Calculated properties

Q: What does DFT-PBEsol give for Y,V-codoped polar orthorhombic Hf0.5Zr0.5O2 (Pca2₁) with 9.38% Y and 9.38% V on the cation sites (stress-free, one quasi-random Hf13Zr13Y3V3O64 cell, uniform polarization reversal with oxygen crossing the cation planes, through Pbcm) (remark: not checked against measurements; the polar phase is strongly distorted)?
A: The ferroelectric switching energy barrier is 107.5 meV per formula unit, the end-point energy difference of the switching path (final minus initial) at fixed dopant arrangement is 12.2 meV per formula unit and the c-axis spontaneous polarization, half the polarization change on switching is 81.5 μC cm⁻².